| compound | symmetry | theory | isotropic shear modulus μ (Hill approximation) [GPa] | Hill Young's modulus EH [GPa] | VRH Poisson's ratio | longitudinal acoustic velocity (polycrystalline average) [km/s] | S-wave velocity of the polycrystalline material [km/s] |
|---|---|---|---|---|---|---|---|
| GaNbO4 | P2/c | DFT-PBEsol | 78.88 | 209.7 | 0.329 | 7.230 | 3.651 |